DFT results

Formula  Symmetry  System  Theory  Remark  Result
Cu<sub>2</sub>TiTe<sub>3</sub>  C2/m  -  GGA-PBEsol  -  bulk modulus 52 GPa
Ag2CdSiTeS3  Cm  -  r2SCAN+rVV10  -  computed band gap 0.95 eV
BiSc<sub>3</sub>Te<sub>2</sub>  R-3m  -  r2SCAN, for the best-conducting or the mean polarisation  above a zero of ε1 at 1.24 eV that is too damped to count  energy of the lowest plasmon for the best-conducting or the mean polarisation 16.20 eV
BeGeP2  I-42d  -  r²SCAN  -  energy of formation -0.34 eV per atom
Ba<sub>4</sub>GaO  P2<sub>1</sub>/m  -  rev-vdW-DF2  -  net moment 0.00 μB per atom
NiMnIn2O6  P21/c  -  PBEsol+U, on the structure from r2SCAN+U, of the electrons alone, at long wavelengths  -  birefringence 0.065; refractive index 2.652
Zn4Se3S  P-43m  temperature: 600, bands: hse06, doping: 19  Boltzmann transport with scattering in proportion to the density of states (r2SCAN's bands fitted to HSE06's, with spin-orbit coupling)  -  Seebeck coefficient with 10¹⁹ electrons per cm³ at 600 K, with scattering in proportion to the density of states -117 μV/K; Seebeck coefficient with 10¹⁹ holes per cm³ at 600 K, with scattering in proportion to the density of states 340 μV/K
pyrochlore Y<sub>2</sub>Ti<sub>2</sub>O<sub>7</sub>  Fd-3m  -  HSE  -  computed band gap 4.52 eV